Simulation summary

Q: What does PBEsol give for Fe<sub>5</sub>Ge<sub>2</sub> [#72]?
A: The net spin moment is 1.28 μB per atom.

Q: What does HSE06 give for Sr2FePbO6 [I4/m] (remark: not the ground state)?
A: The net spin moment is 0.40 μB per atom.

Task: estimate the HSE03 result for Co<sub>2</sub>Ag<sub>2</sub>Sn<sub>3</sub> [#38].
Answer: net spin moment 0.48 μB per atom

Q: What does HSE06 give for InZnVF6 [P312] (spins alternating (0001) planes)?
A: The net spin moment is 0.00 μB per atom.

Task: estimate the PBEsol result for CrRh<sub>2</sub>Pb [#139] (biaxial ε<sub>∥</sub> = -1%, (001) plane).
Answer: net spin moment 0.00 μB per atom

Q: What does PBEsol give for EuAuBi [#194]?
A: The net spin moment is 2.32 μB per atom.

Q: What does HSEsol give for ZrScTi<sub>2</sub>V<sub>2</sub>Ru<sub>2</sub> [#115]?
A: The net spin moment is 0.00 μB per atom.

Task: estimate the PBEsol+U result for BaPbUCoO<sub>6</sub> [#119] (remark: doubtful: the run may have ended in a false, metastable or unconverged electronic or spin state).
Answer: net spin moment 0.50 μB per atom

Task: estimate the r2SCAN result for GdMgAsO [#129].
Answer: net spin moment 1.75 μB per atom

Q: What does PBEsol give for Heusler MnCo<sub>2</sub>Ge (biaxial ε<sub>∥</sub> = -0.8%, (001) plane)?
A: The net spin moment is 1.25 μB per atom.
Experimentally, unstrained MnCo2Ge (Heusler, Fm-3m) has a saturation moment per atom of 1.23 μB.

Task: estimate the HSE06 result for Rb<sub>2</sub>MnI<sub>6</sub> [#225] (constrained to the K<sub>2</sub>MnI<sub>6</sub> lattice).
Answer: net spin moment 0.34 μB per atom

Q: What does HSE06 give for Co<sub>2</sub>BiSbO<sub>6</sub> [#148] (FM)?
A: The net spin moment is 0.60 μB per atom.

Task: estimate the r2SCAN result for CrTi<sub>5</sub>ZrN<sub>7</sub> [#160].
Answer: net spin moment 0.17 μB per atom

Task: estimate the r2SCAN+rVV10 result for monoclinic NaNiO<sub>2</sub>.
Answer: net spin moment 0.25 μB per atom

Task: estimate the LDA result for Fe7Pb [I4/mmm].
Answer: net spin moment 1.87 μB per atom

Task: estimate the TASK result for LiLuNiSi [#216] (constrained to the LiScNiSi lattice).
Answer: net spin moment 0.00 μB per atom

Q: What does LDA give for WFe<sub>3</sub> [#123]?
A: The net spin moment is 1.52 μB per atom.

Task: estimate the v2-sregTM result for Ba4TiRuO8 [Cmmm] (-1% uniaxial strain along [010]).
Answer: net spin moment 0.14 μB per atom

Q: What does HISS give for La2Co4MgZn [Amm2] (remark: doubtful: it relaxed to a cell whose proportions differ from the given one's by over 8%)?
A: The net spin moment is 0.91 μB per atom.

Task: estimate the r2SCAN result for MnIr<sub>2</sub>Sn<sub>4</sub> [#166] (remark: not the ground state; doubtful: it relaxed to a cell whose proportions differ from the given one's by over 8%).
Answer: net spin moment 0.57 μB per atom

Task: estimate the rev-vdW-DF2 result for BaCeCo2O6 [P4/mmm] (remark: doubtful).
Answer: net spin moment 0.17 μB per atom

Q: What does HLE16 give for CsInVCl<sub>6</sub> [#149] (↑↑↓↓ spin order)?
A: The net spin moment is 0.00 μB per atom.

Q: What does PBEsol give for MnPt3Ni12 [P4/mmm]?
A: The net spin moment is 0.73 μB per atom.

Task: estimate the PBEsol+SOC result for K2MnCl4Br2 [I4/mmm].
Answer: net spin moment 0.33 μB per atom